1. isolated system of one neutral iron atom and one neutral bromine atom, lowest electronic state found, the interaction energy over the bare nuclei's repulsion: scalar-relativistic r2SCAN (remark: not checked against measurements) ratio of the interatomic potential to the unscreened nuclear Coulomb repulsion at 0.6 Å 0.0378, ratio of the interatomic potential to the unscreened nuclear Coulomb repulsion at 0.7 Å 0.0260, ratio of the interatomic potential to the unscreened nuclear Coulomb repulsion at 0.8 Å 0.0177, ratio of the interatomic potential to the unscreened nuclear Coulomb repulsion at 0.9 Å 0.0119, ratio of the interatomic potential to the unscreened nuclear Coulomb repulsion at 1 Å 0.00807, ratio of the interatomic potential to the unscreened nuclear Coulomb repulsion at 1.1 Å 0.00554
2. isolated system of one neutral gallium atom and one neutral bismuth atom, lowest electronic state found, the interaction energy over the bare nuclei's repulsion: scalar-relativistic r2SCAN (remark: not checked against measurements) ratio of the interatomic potential to the unscreened nuclear Coulomb repulsion at 0.8 Å 0.0123, ratio of the interatomic potential to the unscreened nuclear Coulomb repulsion at 0.9 Å 0.00848, ratio of the interatomic potential to the unscreened nuclear Coulomb repulsion at 1 Å 0.00580